Computed values

Au₉Ag₂PdIn₃ (space group No. 156) by DFT-PBE → calculated band-gap energy 0.00 eV
Ba₂HfZrO₆ (space group No. 123) by DFT-PBEsol → compression modulus 169 GPa
LaMnSi (space group No. 129) by DFT-PBEsol → total magnetic moment per atom 0.59 μ_B/atom; vs expt.: saturation moment per atom 0.08 μB (PbFCl type)
LiNb2AgO6 (space group R32) by HSE06@PBE → calculated Eg^dir 3.376 eV